Simulation summary

A nickel dopant on a tin site (Ni_Sn) in rutile tin dioxide (charge -1, spin 3/2, about D2h symmetry, nucleus: Sn with 6 O at 2.05 to 2.09 Å, 3.67 Å from the atom with the most spin, mean of 4 alike) was studied in PBEsol on HSE06 geometries (remark: the ground state is unsure; the isotropic part lacks core polarization), where its Fermi contact term of the ¹¹⁹Sn hyperfine interaction equals -30.9 MHz and its A_dip(¹¹⁹Sn) (A∥ = A_iso + 2A_dip) equals -1.66 MHz.